Relaxed structures from a DFT study of these cases:
- a 2-atom Fe cluster on bare wurtzite ZnO(10-10)
- a single Fe adatom on bare wurtzite ZnO(10-10)
- a 3-atom Fe cluster on bare wurtzite ZnO(10-10)
- a 4-atom Fe cluster on bare wurtzite ZnO(10-10)
- a 5-atom Fe cluster on bare wurtzite ZnO(10-10)
- a 6-atom Fe cluster on bare wurtzite ZnO(10-10)

They can include metastable forms and reference structures, such as a clean host or a free molecule. Learned potentials proposed many of the starting structures, and made any amorphous part.

A slab (Fe4O64Zn64, net moment 13.8 μB), relaxed in r2SCAN+rVV10 with the first 64 atoms held:
132
Lattice="12.9027 0 0 0 10.3924 0 0 0 27.8" pbc="T T F"
O 1.607 1.972 2
O 4.833 1.972 2
O 8.059 1.972 2
O 11.284 1.972 2
O 1.607 7.168 2
O 4.833 7.168 2
O 8.059 7.168 2
O 11.284 7.168 2
Zn 1.607 0.163 2.344
Zn 4.833 0.163 2.344
Zn 8.059 0.163 2.344
Zn 11.284 0.163 2.344
Zn 1.607 5.359 2.344
Zn 4.833 5.359 2.344
Zn 8.059 5.359 2.344
Zn 11.284 5.359 2.344
Zn 3.22 2.578 2.815
Zn 6.446 2.578 2.815
Zn 9.671 2.578 2.815
Zn 12.897 2.578 2.815
Zn 3.22 7.774 2.815
Zn 6.446 7.774 2.815
Zn 9.671 7.774 2.815
Zn 12.897 7.774 2.815
O 3.22 4.541 2.964
O 6.446 4.541 2.964
O 9.671 4.541 2.964
O 12.897 4.541 2.964
O 3.22 9.737 2.964
O 6.446 9.737 2.964
O 9.671 9.737 2.964
O 12.897 9.737 2.964
O 3.22 1.941 4.765
O 6.446 1.941 4.765
O 9.671 1.941 4.765
O 12.897 1.941 4.765
O 3.22 7.137 4.765
O 6.446 7.137 4.765
O 9.671 7.137 4.765
O 12.897 7.137 4.765
Zn 3.22 5.179 4.878
Zn 6.446 5.179 4.878
Zn 9.671 5.179 4.878
Zn 12.897 5.179 4.878
Zn 3.22 10.376 4.878
Zn 6.446 10.376 4.878
Zn 9.671 10.376 4.878
Zn 12.897 10.376 4.878
Zn 1.607 2.556 5.675
Zn 4.833 2.556 5.675
Zn 8.059 2.556 5.675
Zn 11.284 2.556 5.675
Zn 1.607 7.752 5.675
Zn 4.833 7.752 5.675
Zn 8.059 7.752 5.675
Zn 11.284 7.752 5.675
O 1.607 4.53 5.758
O 4.833 4.53 5.758
O 8.059 4.53 5.758
O 11.284 4.53 5.758
O 1.607 9.726 5.758
O 4.833 9.726 5.758
O 8.059 9.726 5.758
O 11.284 9.726 5.758
O 1.612 1.936 7.579
O 4.798 1.944 7.563
O 8.094 1.944 7.564
O 11.281 1.935 7.579
Zn 4.78 5.188 7.586
Zn 8.113 5.188 7.586
O 1.636 7.144 7.603
O 4.822 7.147 7.556
O 8.071 7.146 7.555
O 11.254 7.144 7.603
Zn 1.595 10.342 7.639
Zn 11.295 10.341 7.64
Zn 4.785 10.368 7.606
Zn 8.108 10.368 7.606
Zn 1.613 5.167 7.652
Zn 11.28 5.167 7.652
Zn 6.446 2.508 8.397
O 6.446 4.472 8.375
Zn 6.447 7.873 8.367
Zn 3.207 2.602 8.466
Zn 9.686 2.601 8.466
Zn 12.897 2.585 8.451
Zn 3.259 7.77 8.541
Zn 9.632 7.769 8.544
Zn 12.896 7.767 8.465
O 6.446 9.826 8.495
O 12.898 4.549 8.583
O 3.244 4.566 8.629
O 9.649 4.564 8.628
O 3.216 9.742 8.578
O 9.674 9.741 8.582
O 12.897 9.734 8.585
Zn 6.449 5.306 10.053
O 6.45 7.231 10.187
O 6.444 1.95 10.351
O 12.898 1.938 10.382
O 3.258 1.969 10.411
O 9.637 1.966 10.41
O 12.896 7.155 10.409
Zn 6.447 10.349 10.37
Zn 9.647 5.224 10.549
Zn 12.899 5.185 10.531
O 3.321 7.178 10.476
O 9.569 7.179 10.478
Zn 3.177 10.373 10.462
Zn 9.711 10.37 10.468
Zn 12.897 10.351 10.531
Zn 3.249 5.224 10.551
Zn 1.603 2.766 10.989
Zn 4.859 2.796 11.006
Zn 8.033 2.786 11.002
Zn 11.29 2.765 10.988
Zn 1.642 7.937 11.017
Zn 11.248 7.936 11.02
O 1.641 4.58 11.344
O 11.253 4.58 11.343
O 4.824 9.74 11.303
O 8.065 9.745 11.318
O 5.012 4.65 11.386
O 7.888 4.639 11.377
O 1.619 9.762 11.363
O 11.273 9.761 11.364
Zn 7.922 7.646 11.486
Zn 4.973 7.652 11.465
Fe 6.457 5.497 12.504
Fe 5.321 9.645 13.089
Fe 7.524 9.639 13.089
Fe 6.432 7.645 13.669

A slab (Fe4O64Zn64, net moment 12 μB), relaxed in r2SCAN+rVV10 with the first 64 atoms held:
132
Lattice="12.9027 0 0 0 10.3924 0 0 0 27.8" pbc="T T F"
O 1.607 1.972 2
O 4.833 1.972 2
O 8.059 1.972 2
O 11.284 1.972 2
O 1.607 7.168 2
O 4.833 7.168 2
O 8.059 7.168 2
O 11.284 7.168 2
Zn 1.607 0.163 2.344
Zn 4.833 0.163 2.344
Zn 8.059 0.163 2.344
Zn 11.284 0.163 2.344
Zn 1.607 5.359 2.344
Zn 4.833 5.359 2.344
Zn 8.059 5.359 2.344
Zn 11.284 5.359 2.344
Zn 3.22 2.578 2.815
Zn 6.446 2.578 2.815
Zn 9.671 2.578 2.815
Zn 12.897 2.578 2.815
Zn 3.22 7.774 2.815
Zn 6.446 7.774 2.815
Zn 9.671 7.774 2.815
Zn 12.897 7.774 2.815
O 3.22 4.541 2.964
O 6.446 4.541 2.964
O 9.671 4.541 2.964
O 12.897 4.541 2.964
O 3.22 9.737 2.964
O 6.446 9.737 2.964
O 9.671 9.737 2.964
O 12.897 9.737 2.964
O 3.22 1.941 4.765
O 6.446 1.941 4.765
O 9.671 1.941 4.765
O 12.897 1.941 4.765
O 3.22 7.137 4.765
O 6.446 7.137 4.765
O 9.671 7.137 4.765
O 12.897 7.137 4.765
Zn 3.22 5.179 4.878
Zn 6.446 5.179 4.878
Zn 9.671 5.179 4.878
Zn 12.897 5.179 4.878
Zn 3.22 10.376 4.878
Zn 6.446 10.376 4.878
Zn 9.671 10.376 4.878
Zn 12.897 10.376 4.878
Zn 1.607 2.556 5.675
Zn 4.833 2.556 5.675
Zn 8.059 2.556 5.675
Zn 11.284 2.556 5.675
Zn 1.607 7.752 5.675
Zn 4.833 7.752 5.675
Zn 8.059 7.752 5.675
Zn 11.284 7.752 5.675
O 1.607 4.53 5.758
O 4.833 4.53 5.758
O 8.059 4.53 5.758
O 11.284 4.53 5.758
O 1.607 9.726 5.758
O 4.833 9.726 5.758
O 8.059 9.726 5.758
O 11.284 9.726 5.758
O 8.061 7.127 7.543
O 11.284 7.127 7.542
O 1.613 1.932 7.56
O 4.827 1.931 7.559
O 8.044 1.94 7.559
O 11.298 1.94 7.559
Zn 1.604 5.171 7.64
Zn 4.834 5.171 7.639
Zn 8.059 5.171 7.623
Zn 11.283 5.171 7.624
O 1.582 7.139 7.582
O 4.859 7.139 7.583
Zn 1.613 10.339 7.642
Zn 4.828 10.339 7.643
Zn 8.037 10.351 7.631
Zn 11.306 10.351 7.631
Zn 9.671 2.516 8.436
Zn 0.006 2.567 8.445
Zn 3.22 2.589 8.438
Zn 6.433 2.565 8.444
Zn 9.673 7.834 8.44
O 9.67 4.485 8.54
Zn 3.22 7.76 8.452
Zn 6.497 7.779 8.51
Zn 12.846 7.779 8.51
O 0.002 9.741 8.547
O 6.438 9.74 8.548
O 9.671 9.792 8.505
O 3.22 4.55 8.566
O 6.458 4.531 8.564
O 12.883 4.532 8.566
O 3.22 9.722 8.552
O 9.676 7.17 10.234
O 3.22 1.932 10.347
Zn 9.668 5.263 10.326
O 0.002 1.914 10.361
O 6.437 1.91 10.361
O 9.671 1.905 10.372
Zn 0.054 5.225 10.444
Zn 6.383 5.223 10.441
O 3.22 7.136 10.383
O 6.506 7.158 10.409
O 12.841 7.16 10.408
Zn 3.218 5.174 10.526
Zn 9.672 10.242 10.474
Zn 3.221 10.349 10.494
Zn 6.475 10.293 10.507
Zn 12.87 10.297 10.505
Zn 8.052 2.65 10.979
Zn 1.613 2.733 10.975
Zn 4.828 2.734 10.975
Zn 11.29 2.655 10.979
Zn 1.579 7.949 10.983
Zn 4.863 7.946 10.981
O 1.594 4.545 11.335
O 4.844 4.545 11.335
O 8.039 4.512 11.326
O 11.298 4.517 11.327
O 8.068 9.689 11.305
O 11.277 9.695 11.304
O 1.61 9.765 11.319
O 4.832 9.762 11.319
Zn 8.156 7.789 11.46
Zn 11.2 7.796 11.468
Fe 8.509 5.569 12.829
Fe 10.811 5.581 12.819
Fe 9.682 7.439 13.57
Fe 9.652 5.442 14.849

A slab (Fe4O64Zn64, net moment 14.4 μB), relaxed in r2SCAN+rVV10 with the first 64 atoms held:
132
Lattice="12.9027 0 0 0 10.3924 0 0 0 27.8" pbc="T T F"
O 1.607 1.972 2
O 4.833 1.972 2
O 8.059 1.972 2
O 11.284 1.972 2
O 1.607 7.168 2
O 4.833 7.168 2
O 8.059 7.168 2
O 11.284 7.168 2
Zn 1.607 0.163 2.344
Zn 4.833 0.163 2.344
Zn 8.059 0.163 2.344
Zn 11.284 0.163 2.344
Zn 1.607 5.359 2.344
Zn 4.833 5.359 2.344
Zn 8.059 5.359 2.344
Zn 11.284 5.359 2.344
Zn 3.22 2.578 2.815
Zn 6.446 2.578 2.815
Zn 9.671 2.578 2.815
Zn 12.897 2.578 2.815
Zn 3.22 7.774 2.815
Zn 6.446 7.774 2.815
Zn 9.671 7.774 2.815
Zn 12.897 7.774 2.815
O 3.22 4.541 2.964
O 6.446 4.541 2.964
O 9.671 4.541 2.964
O 12.897 4.541 2.964
O 3.22 9.737 2.964
O 6.446 9.737 2.964
O 9.671 9.737 2.964
O 12.897 9.737 2.964
O 3.22 1.941 4.765
O 6.446 1.941 4.765
O 9.671 1.941 4.765
O 12.897 1.941 4.765
O 3.22 7.137 4.765
O 6.446 7.137 4.765
O 9.671 7.137 4.765
O 12.897 7.137 4.765
Zn 3.22 5.179 4.878
Zn 6.446 5.179 4.878
Zn 9.671 5.179 4.878
Zn 12.897 5.179 4.878
Zn 3.22 10.376 4.878
Zn 6.446 10.376 4.878
Zn 9.671 10.376 4.878
Zn 12.897 10.376 4.878
Zn 1.607 2.556 5.675
Zn 4.833 2.556 5.675
Zn 8.059 2.556 5.675
Zn 11.284 2.556 5.675
Zn 1.607 7.752 5.675
Zn 4.833 7.752 5.675
Zn 8.059 7.752 5.675
Zn 11.284 7.752 5.675
O 1.607 4.53 5.758
O 4.833 4.53 5.758
O 8.059 4.53 5.758
O 11.284 4.53 5.758
O 1.607 9.726 5.758
O 4.833 9.726 5.758
O 8.059 9.726 5.758
O 11.284 9.726 5.758
O 4.827 1.945 7.56
O 8.065 1.945 7.559
O 1.636 1.954 7.599
O 11.255 1.953 7.599
Zn 4.772 5.177 7.591
Zn 8.12 5.177 7.591
O 1.604 7.123 7.569
O 11.288 7.123 7.57
O 4.812 7.15 7.569
O 8.08 7.15 7.569
Zn 1.603 10.37 7.636
Zn 4.807 10.38 7.606
Zn 8.085 10.38 7.607
Zn 11.289 10.369 7.637
Zn 1.604 5.138 7.652
Zn 11.287 5.138 7.652
O 6.446 4.555 8.384
Zn 6.446 7.798 8.373
Zn 12.898 7.78 8.449
Zn 3.265 2.595 8.523
Zn 6.446 2.588 8.461
Zn 9.627 2.593 8.524
Zn 12.897 2.572 8.463
Zn 3.198 7.778 8.457
Zn 9.694 7.779 8.457
O 6.446 9.747 8.515
O 12.897 4.535 8.585
O 3.231 4.562 8.606
O 9.661 4.561 8.605
O 3.228 9.746 8.587
O 9.663 9.746 8.588
O 12.898 9.746 8.58
Zn 6.446 5.188 10.165
Zn 6.444 0.113 10.3
O 6.445 2.031 10.315
O 6.446 7.162 10.309
O 12.897 1.952 10.406
O 3.222 7.123 10.389
O 9.668 7.121 10.389
O 12.898 7.138 10.376
Zn 3.167 0.06 10.455
Zn 9.725 0.06 10.457
O 3.305 2.013 10.452
O 9.587 2.011 10.454
Zn 3.263 5.131 10.542
Zn 9.628 5.129 10.541
Zn 12.897 5.163 10.53
Zn 12.898 10.374 10.531
Zn 1.627 2.757 11.016
Zn 11.265 2.755 11.018
Zn 4.832 7.905 10.965
Zn 8.059 7.907 10.964
Zn 11.288 7.949 10.992
Zn 1.603 7.952 10.995
O 1.632 9.768 11.349
O 4.86 9.766 11.319
O 8.031 9.767 11.319
O 11.262 9.766 11.348
O 1.63 4.579 11.352
O 4.971 4.615 11.364
O 7.921 4.614 11.363
O 11.261 4.578 11.352
Zn 4.886 2.542 11.557
Zn 8.005 2.538 11.559
Fe 6.447 4.348 12.607
Fe 5.282 0.24 12.975
Fe 7.608 0.235 12.979
Fe 6.447 2.16 13.634

A slab (Fe4O64Zn64, net moment 14 μB), relaxed in r2SCAN+rVV10 with the first 64 atoms held:
132
Lattice="12.9027 0 0 0 10.3924 0 0 0 27.8" pbc="T T F"
O 1.607 1.972 2
O 4.833 1.972 2
O 8.059 1.972 2
O 11.284 1.972 2
O 1.607 7.168 2
O 4.833 7.168 2
O 8.059 7.168 2
O 11.284 7.168 2
Zn 1.607 0.163 2.344
Zn 4.833 0.163 2.344
Zn 8.059 0.163 2.344
Zn 11.284 0.163 2.344
Zn 1.607 5.359 2.344
Zn 4.833 5.359 2.344
Zn 8.059 5.359 2.344
Zn 11.284 5.359 2.344
Zn 3.22 2.578 2.815
Zn 6.446 2.578 2.815
Zn 9.671 2.578 2.815
Zn 12.897 2.578 2.815
Zn 3.22 7.774 2.815
Zn 6.446 7.774 2.815
Zn 9.671 7.774 2.815
Zn 12.897 7.774 2.815
O 3.22 4.541 2.964
O 6.446 4.541 2.964
O 9.671 4.541 2.964
O 12.897 4.541 2.964
O 3.22 9.737 2.964
O 6.446 9.737 2.964
O 9.671 9.737 2.964
O 12.897 9.737 2.964
O 3.22 1.941 4.765
O 6.446 1.941 4.765
O 9.671 1.941 4.765
O 12.897 1.941 4.765
O 3.22 7.137 4.765
O 6.446 7.137 4.765
O 9.671 7.137 4.765
O 12.897 7.137 4.765
Zn 3.22 5.179 4.878
Zn 6.446 5.179 4.878
Zn 9.671 5.179 4.878
Zn 12.897 5.179 4.878
Zn 3.22 10.376 4.878
Zn 6.446 10.376 4.878
Zn 9.671 10.376 4.878
Zn 12.897 10.376 4.878
Zn 1.607 2.556 5.675
Zn 4.833 2.556 5.675
Zn 8.059 2.556 5.675
Zn 11.284 2.556 5.675
Zn 1.607 7.752 5.675
Zn 4.833 7.752 5.675
Zn 8.059 7.752 5.675
Zn 11.284 7.752 5.675
O 1.607 4.53 5.758
O 4.833 4.53 5.758
O 8.059 4.53 5.758
O 11.284 4.53 5.758
O 1.607 9.726 5.758
O 4.833 9.726 5.758
O 8.059 9.726 5.758
O 11.284 9.726 5.758
O 4.842 7.13 7.548
O 8.05 7.13 7.548
O 1.6 1.932 7.559
O 4.819 1.94 7.558
O 8.073 1.94 7.558
O 11.292 1.932 7.559
Zn 1.609 5.17 7.642
Zn 4.833 5.174 7.622
Zn 8.057 5.174 7.622
Zn 11.283 5.171 7.641
O 1.633 7.138 7.581
O 11.26 7.139 7.58
Zn 1.6 10.34 7.642
Zn 4.812 10.35 7.631
Zn 8.078 10.35 7.631
Zn 11.292 10.34 7.641
Zn 6.446 2.524 8.43
Zn 3.207 2.568 8.44
Zn 9.685 2.567 8.441
Zn 12.897 2.59 8.44
O 6.445 4.493 8.54
Zn 3.271 7.779 8.508
Zn 6.445 7.825 8.474
Zn 9.621 7.78 8.505
Zn 12.898 7.76 8.453
O 3.211 9.74 8.544
O 9.681 9.741 8.543
O 6.446 9.783 8.501
O 3.235 4.533 8.568
O 9.657 4.532 8.564
O 12.897 4.55 8.571
O 12.897 9.723 8.554
Zn 6.447 5.274 10.329
O 6.446 7.186 10.287
O 3.208 1.916 10.356
O 6.445 1.892 10.355
O 9.686 1.918 10.357
O 12.896 1.937 10.352
Zn 3.179 5.219 10.449
Zn 9.713 5.219 10.443
O 12.898 7.136 10.383
O 3.275 7.157 10.403
O 9.619 7.157 10.399
Zn 12.897 5.176 10.532
Zn 6.445 10.233 10.467
Zn 3.24 10.3 10.499
Zn 9.652 10.302 10.498
Zn 12.896 10.353 10.496
Zn 4.832 2.643 10.964
Zn 8.06 2.64 10.964
Zn 1.603 2.739 10.976
Zn 11.29 2.742 10.979
Zn 1.636 7.946 10.985
Zn 11.256 7.946 10.984
O 4.853 4.5 11.33
O 8.043 4.498 11.326
O 1.628 4.551 11.335
O 11.263 4.554 11.337
O 4.836 9.708 11.298
O 8.056 9.709 11.296
O 1.603 9.763 11.319
O 11.287 9.762 11.32
Zn 4.884 7.814 11.498
Zn 8.011 7.815 11.492
Fe 5.174 5.617 12.86
Fe 7.731 5.617 12.855
Fe 6.453 7.441 13.54
Fe 6.455 5.417 14.809

A slab (Fe4O64Zn64, net moment 12.3 μB), relaxed in PBEsol with the first 64 atoms held:
132
Lattice="12.9027 0 0 0 10.3924 0 0 0 27.8" pbc="T T F"
O 1.607 1.972 2
O 4.833 1.972 2
O 8.059 1.972 2
O 11.284 1.972 2
O 1.607 7.168 2
O 4.833 7.168 2
O 8.059 7.168 2
O 11.284 7.168 2
Zn 1.607 0.163 2.344
Zn 4.833 0.163 2.344
Zn 8.059 0.163 2.344
Zn 11.284 0.163 2.344
Zn 1.607 5.359 2.344
Zn 4.833 5.359 2.344
Zn 8.059 5.359 2.344
Zn 11.284 5.359 2.344
Zn 3.22 2.578 2.815
Zn 6.446 2.578 2.815
Zn 9.671 2.578 2.815
Zn 12.897 2.578 2.815
Zn 3.22 7.774 2.815
Zn 6.446 7.774 2.815
Zn 9.671 7.774 2.815
Zn 12.897 7.774 2.815
O 3.22 4.541 2.964
O 6.446 4.541 2.964
O 9.671 4.541 2.964
O 12.897 4.541 2.964
O 3.22 9.737 2.964
O 6.446 9.737 2.964
O 9.671 9.737 2.964
O 12.897 9.737 2.964
O 3.22 1.941 4.765
O 6.446 1.941 4.765
O 9.671 1.941 4.765
O 12.897 1.941 4.765
O 3.22 7.137 4.765
O 6.446 7.137 4.765
O 9.671 7.137 4.765
O 12.897 7.137 4.765
Zn 3.22 5.179 4.878
Zn 6.446 5.179 4.878
Zn 9.671 5.179 4.878
Zn 12.897 5.179 4.878
Zn 3.22 10.376 4.878
Zn 6.446 10.376 4.878
Zn 9.671 10.376 4.878
Zn 12.897 10.376 4.878
Zn 1.607 2.556 5.675
Zn 4.833 2.556 5.675
Zn 8.059 2.556 5.675
Zn 11.284 2.556 5.675
Zn 1.607 7.752 5.675
Zn 4.833 7.752 5.675
Zn 8.059 7.752 5.675
Zn 11.284 7.752 5.675
O 1.607 4.53 5.758
O 4.833 4.53 5.758
O 8.059 4.53 5.758
O 11.284 4.53 5.758
O 1.607 9.726 5.758
O 4.833 9.726 5.758
O 8.059 9.726 5.758
O 11.284 9.726 5.758
O 4.816 1.942 7.559
O 8.076 1.942 7.559
O 1.635 1.952 7.605
O 11.256 1.952 7.605
Zn 4.772 5.181 7.595
Zn 8.12 5.182 7.595
O 1.606 7.122 7.577
O 11.285 7.122 7.577
O 4.813 7.154 7.578
O 8.079 7.154 7.578
Zn 1.599 10.366 7.636
Zn 4.809 10.374 7.612
Zn 8.082 10.374 7.613
Zn 11.293 10.366 7.636
Zn 1.604 5.138 7.656
Zn 11.287 5.138 7.656
Zn 6.446 2.603 8.414
O 6.446 4.571 8.413
Zn 6.446 7.793 8.396
Zn 3.259 2.594 8.529
Zn 9.632 2.594 8.529
Zn 12.897 2.573 8.468
Zn 3.198 7.777 8.473
Zn 9.693 7.777 8.473
Zn 12.897 7.777 8.459
O 6.446 9.745 8.54
O 12.897 4.537 8.602
O 3.233 4.561 8.623
O 9.658 4.561 8.624
O 3.225 9.747 8.596
O 9.666 9.747 8.597
O 12.897 9.745 8.592
Zn 6.446 5.211 10.198
Zn 6.446 0.097 10.331
O 6.446 2.018 10.256
O 12.897 1.945 10.417
O 3.227 7.118 10.418
O 9.665 7.118 10.418
O 12.897 7.13 10.393
O 6.445 7.18 10.355
Zn 3.129 0.059 10.457
Zn 9.762 0.059 10.458
O 3.301 2.011 10.477
O 9.591 2.011 10.478
Zn 12.897 10.368 10.543
Zn 3.26 5.129 10.558
Zn 9.632 5.13 10.558
Zn 12.897 5.161 10.55
Zn 1.617 2.774 11.01
Zn 11.274 2.773 11.011
Zn 4.825 7.928 10.993
Zn 8.066 7.927 10.993
Zn 1.601 7.959 10.997
Zn 11.29 7.96 10.997
O 4.813 9.79 11.349
O 8.078 9.789 11.349
O 1.632 4.586 11.39
O 4.975 4.592 11.399
O 7.916 4.592 11.399
O 11.259 4.586 11.39
O 1.618 9.768 11.388
O 11.273 9.769 11.388
Zn 4.923 2.523 11.49
Zn 7.968 2.524 11.489
Fe 6.446 4.261 12.598
Fe 5.351 0.315 12.891
Fe 7.54 0.315 12.891
Fe 6.446 2.219 13.599

A slab (Fe4O64Zn64, net moment 12.5 μB), relaxed in rev-vdW-DF2 with the first 64 atoms held:
132
Lattice="12.9027 0 0 0 10.3924 0 0 0 27.8" pbc="T T F"
O 1.607 1.972 2
O 4.833 1.972 2
O 8.059 1.972 2
O 11.284 1.972 2
O 1.607 7.168 2
O 4.833 7.168 2
O 8.059 7.168 2
O 11.284 7.168 2
Zn 1.607 0.163 2.344
Zn 4.833 0.163 2.344
Zn 8.059 0.163 2.344
Zn 11.284 0.163 2.344
Zn 1.607 5.359 2.344
Zn 4.833 5.359 2.344
Zn 8.059 5.359 2.344
Zn 11.284 5.359 2.344
Zn 3.22 2.578 2.815
Zn 6.446 2.578 2.815
Zn 9.671 2.578 2.815
Zn 12.897 2.578 2.815
Zn 3.22 7.774 2.815
Zn 6.446 7.774 2.815
Zn 9.671 7.774 2.815
Zn 12.897 7.774 2.815
O 3.22 4.541 2.964
O 6.446 4.541 2.964
O 9.671 4.541 2.964
O 12.897 4.541 2.964
O 3.22 9.737 2.964
O 6.446 9.737 2.964
O 9.671 9.737 2.964
O 12.897 9.737 2.964
O 3.22 1.941 4.765
O 6.446 1.941 4.765
O 9.671 1.941 4.765
O 12.897 1.941 4.765
O 3.22 7.137 4.765
O 6.446 7.137 4.765
O 9.671 7.137 4.765
O 12.897 7.137 4.765
Zn 3.22 5.179 4.878
Zn 6.446 5.179 4.878
Zn 9.671 5.179 4.878
Zn 12.897 5.179 4.878
Zn 3.22 10.376 4.878
Zn 6.446 10.376 4.878
Zn 9.671 10.376 4.878
Zn 12.897 10.376 4.878
Zn 1.607 2.556 5.675
Zn 4.833 2.556 5.675
Zn 8.059 2.556 5.675
Zn 11.284 2.556 5.675
Zn 1.607 7.752 5.675
Zn 4.833 7.752 5.675
Zn 8.059 7.752 5.675
Zn 11.284 7.752 5.675
O 1.607 4.53 5.758
O 4.833 4.53 5.758
O 8.059 4.53 5.758
O 11.284 4.53 5.758
O 1.607 9.726 5.758
O 4.833 9.726 5.758
O 8.059 9.726 5.758
O 11.284 9.726 5.758
O 4.816 1.944 7.582
O 8.075 1.944 7.582
O 1.633 1.952 7.626
O 11.258 1.952 7.627
Zn 4.772 5.167 7.62
Zn 8.12 5.167 7.62
O 1.606 7.125 7.599
O 11.285 7.125 7.599
O 4.812 7.151 7.596
O 8.079 7.151 7.596
Zn 4.805 10.364 7.635
Zn 8.086 10.364 7.635
Zn 1.602 5.13 7.683
Zn 11.289 5.13 7.683
Zn 1.597 10.356 7.663
Zn 11.294 10.356 7.664
Zn 6.446 2.577 8.487
Zn 12.897 2.56 8.532
O 6.446 4.56 8.468
Zn 3.201 7.76 8.535
Zn 6.446 7.774 8.454
Zn 9.69 7.76 8.535
Zn 12.897 7.761 8.524
Zn 3.257 2.579 8.588
Zn 9.634 2.579 8.588
O 6.446 9.739 8.578
O 12.897 4.538 8.662
O 3.232 4.559 8.68
O 9.659 4.559 8.68
O 3.225 9.744 8.65
O 9.666 9.744 8.651
O 12.897 9.743 8.652
O 6.445 2 10.349
Zn 6.446 5.184 10.27
Zn 6.445 0.065 10.388
O 6.446 7.169 10.42
Zn 3.143 0.032 10.533
Zn 9.748 0.032 10.534
O 12.897 1.941 10.494
O 3.231 7.117 10.491
O 9.661 7.117 10.492
O 12.897 7.125 10.473
O 3.305 1.999 10.551
O 9.586 1.999 10.552
Zn 3.254 5.117 10.634
Zn 9.637 5.117 10.635
Zn 12.897 5.143 10.633
Zn 12.898 10.352 10.625
Zn 1.622 2.738 11.168
Zn 11.269 2.737 11.168
Zn 1.603 7.929 11.155
Zn 4.834 7.885 11.162
Zn 8.058 7.885 11.162
Zn 11.289 7.929 11.155
O 1.634 4.573 11.508
O 4.976 4.596 11.505
O 7.915 4.595 11.505
O 11.258 4.572 11.508
O 1.626 9.762 11.501
O 4.833 9.779 11.461
O 8.056 9.779 11.461
O 11.267 9.762 11.499
Zn 4.921 2.51 11.605
Zn 7.969 2.509 11.607
Fe 6.446 4.274 12.732
Fe 5.334 0.277 13.056
Fe 7.55 0.275 13.056
Fe 6.444 2.183 13.77

A slab (Fe4O64Zn64, net moment 12 μB), relaxed in PBEsol with the first 64 atoms held:
132
Lattice="12.9027 0 0 0 10.3924 0 0 0 27.8" pbc="T T F"
O 1.607 1.972 2
O 4.833 1.972 2
O 8.059 1.972 2
O 11.284 1.972 2
O 1.607 7.168 2
O 4.833 7.168 2
O 8.059 7.168 2
O 11.284 7.168 2
Zn 1.607 0.163 2.344
Zn 4.833 0.163 2.344
Zn 8.059 0.163 2.344
Zn 11.284 0.163 2.344
Zn 1.607 5.359 2.344
Zn 4.833 5.359 2.344
Zn 8.059 5.359 2.344
Zn 11.284 5.359 2.344
Zn 3.22 2.578 2.815
Zn 6.446 2.578 2.815
Zn 9.671 2.578 2.815
Zn 12.897 2.578 2.815
Zn 3.22 7.774 2.815
Zn 6.446 7.774 2.815
Zn 9.671 7.774 2.815
Zn 12.897 7.774 2.815
O 3.22 4.541 2.964
O 6.446 4.541 2.964
O 9.671 4.541 2.964
O 12.897 4.541 2.964
O 3.22 9.737 2.964
O 6.446 9.737 2.964
O 9.671 9.737 2.964
O 12.897 9.737 2.964
O 3.22 1.941 4.765
O 6.446 1.941 4.765
O 9.671 1.941 4.765
O 12.897 1.941 4.765
O 3.22 7.137 4.765
O 6.446 7.137 4.765
O 9.671 7.137 4.765
O 12.897 7.137 4.765
Zn 3.22 5.179 4.878
Zn 6.446 5.179 4.878
Zn 9.671 5.179 4.878
Zn 12.897 5.179 4.878
Zn 3.22 10.376 4.878
Zn 6.446 10.376 4.878
Zn 9.671 10.376 4.878
Zn 12.897 10.376 4.878
Zn 1.607 2.556 5.675
Zn 4.833 2.556 5.675
Zn 8.059 2.556 5.675
Zn 11.284 2.556 5.675
Zn 1.607 7.752 5.675
Zn 4.833 7.752 5.675
Zn 8.059 7.752 5.675
Zn 11.284 7.752 5.675
O 1.607 4.53 5.758
O 4.833 4.53 5.758
O 8.059 4.53 5.758
O 11.284 4.53 5.758
O 1.607 9.726 5.758
O 4.833 9.726 5.758
O 8.059 9.726 5.758
O 11.284 9.726 5.758
O 4.83 7.124 7.545
O 8.061 7.124 7.545
O 1.603 1.929 7.565
O 4.821 1.943 7.567
O 8.07 1.943 7.567
O 11.288 1.93 7.565
Zn 1.608 5.166 7.643
Zn 4.835 5.165 7.631
Zn 8.056 5.165 7.631
Zn 11.283 5.167 7.643
O 1.631 7.136 7.584
O 11.261 7.137 7.584
Zn 1.604 10.336 7.648
Zn 11.288 10.337 7.648
Zn 4.811 10.354 7.635
Zn 8.08 10.354 7.635
Zn 12.897 2.585 8.447
Zn 6.445 7.838 8.419
Zn 6.446 2.519 8.455
Zn 3.208 2.564 8.458
Zn 9.684 2.565 8.458
Zn 3.265 7.777 8.511
Zn 9.627 7.778 8.51
Zn 12.897 7.76 8.457
O 6.446 9.794 8.524
O 3.232 4.532 8.581
O 6.445 4.49 8.569
O 9.659 4.533 8.58
O 12.897 4.547 8.577
O 3.217 9.741 8.567
O 9.675 9.741 8.566
O 12.897 9.724 8.565
O 6.445 7.172 10.22
O 3.213 1.907 10.382
O 6.445 1.904 10.4
O 9.68 1.907 10.382
O 12.896 1.927 10.362
Zn 6.446 5.263 10.363
O 12.897 7.13 10.392
O 3.27 7.155 10.418
O 9.622 7.156 10.417
Zn 3.141 5.22 10.462
Zn 9.749 5.22 10.461
Zn 12.896 5.17 10.539
Zn 6.445 10.243 10.496
Zn 3.251 10.292 10.532
Zn 9.642 10.292 10.53
Zn 12.897 10.348 10.513
Zn 1.601 2.741 10.976
Zn 4.824 2.666 10.99
Zn 8.067 2.661 10.99
Zn 11.29 2.743 10.977
Zn 1.629 7.962 10.977
Zn 11.263 7.962 10.977
O 4.845 9.693 11.35
O 8.047 9.695 11.348
O 1.61 4.545 11.368
O 4.797 4.522 11.369
O 8.094 4.519 11.364
O 11.279 4.547 11.371
Zn 4.919 7.791 11.42
Zn 7.973 7.793 11.419
O 1.606 9.77 11.35
O 11.286 9.77 11.351
Fe 5.319 5.633 12.787
Fe 7.58 5.636 12.777
Fe 6.449 7.533 13.479
Fe 6.464 5.641 14.773
